DFT results

Task: estimate the r2SCAN+rVV10 with HSE06 band edges result for AuSn₄(010) [Ccce] deposited on BaTiO₃(100) [P4mm] (remark: this method failed a lab check: a barrier's change between two metals on one substrate).
Answer: Schottky barrier Φn 0.107 eV and Schottky barrier Φp 3.18 eV

Q: What does r2SCAN with HSE06 band edges give for the interface between Ti₃Mo and amorphous ZrO₂ (remark: a learned potential made the glass; doubtful)?
A: The Schottky barrier Φp is 4.14 eV.